First-principles data

| compound | symmetry | system | theory | remark | result |
|---|---|---|---|---|---|
| Hf3NbS8 | P2/m | - | MS2 | - | density of states N(E) averaged over approximately EF ± 0.4 eV 0.234 states/eV per atom |
| titanium aluminium carbide 312 | P63/mmc, no. 194 | Mo_Ti (3-fold site), 16.7% Mo | GGA-PBEsol | doubtful: the average over energy may be far from the value at the Fermi level itself, and can even change the other way | density of states N(E) averaged over approximately EF ± 0.4 eV 0.330 states/eV per atom |
| TiMoS2Se2 | P3m1, no. 156 | Ti_Mo×, 24-atom cell | DFT-LDA | - | density of states N(E) averaged over approximately EF ± 0.4 eV 0.518 states/eV per atom |
| Sn2S3Te | P3m1, no. 156 | Sb_Te, 1 in 4 | PBE+D3(BJ) | - | density of states N(E) averaged over approximately EF ± 0.4 eV 0.270 states/eV per atom |
| fcc strontium | - | - | r²SCAN | - | density of states N(E) averaged over approximately EF ± 0.4 eV 1.192 states/eV per atom |
| Co3NiSi8 | Cmmm, no. 65 | - | AM05 | - | density of states N(E) averaged over approximately EF ± 0.4 eV 0.255 states/eV per atom |
| Ta2Si3C5 | Cm, no. 8 | As_C (site 2 of 5), 1 in 15 | r²SCAN | - | density of states N(E) averaged over approximately EF ± 0.4 eV 0.216 states/eV per atom |
| HfZr2N3 | P-3m1, no. 164 | - | LAK | - | density of states N(E) averaged over approximately EF ± 0.4 eV 0.309 states/eV per atom |
| Ru5Ir | R32, no. 155 | - | r²SCAN | - | density of states N(E) averaged over approximately EF ± 0.4 eV 0.805 states/eV per atom |
| Mn3NiTe4 | P2/m, no. 10 | - | GGA-PBEsol | - | density of states N(E) averaged over approximately EF ± 0.4 eV 0.679 states/eV per atom; spin polarization around the Fermi energy -5.26 %; maximum atom-resolved spin moment 4.013 μB |
| TiTaO4 | Cmmm, no. 65 | Bi_Ta, under -1% of biaxial strain in the (100) plane ({110} on the underlying tetragonal axes), 1 in 4 | GGA-PBEsol | doubtful | density of states N(E) averaged over approximately EF ± 0.4 eV 0.319 states/eV per atom; spin polarization around the Fermi energy 10.02 %; cell spin magnetic moment 0.440 μB |
| TaNb4N5 | P-6m2, no. 187 | C_N (site 3 of 3), 5% C | GGA-PBEsol | - | density of states N(E) averaged over approximately EF ± 0.4 eV 0.214 states/eV per atom |
| Hf2Mo2SeTe7 | Pm, no. 6 | - | r²SCAN | - | density of states N(E) averaged over approximately EF ± 0.4 eV 0.280 states/eV per atom |
| Pt2Sn3 | P63/mmc, no. 194 | - | GGA-PBEsol | - | density of states N(E) averaged over approximately EF ± 0.4 eV 0.300 states/eV per atom |
| B2 cobalt monoaluminide | Pm-3m, no. 221 | - | AM05 | doubtful | density of states N(E) averaged over approximately EF ± 0.4 eV 0.417 states/eV per atom |
| MgTi2O4 | I41/amd | neutral Ti vacancy, 28-atom cell | r²SCAN | - | density of states N(E) averaged over approximately EF ± 0.4 eV 0.469 states/eV per atom |